Computed values

| compound | symmetry | theory | transparency bandwidth above the lowest plasmon energy [eV] | hyperbolic bandwidth [eV] | C* | color coordinate L* | CIELAB a* | b* color value (+ yellow, − blue) |
|---|---|---|---|---|---|---|---|---|
| YCI | No. 12 | r²SCAN | 0.33 | 1.81 | 16 | 55 | 15 | 4 |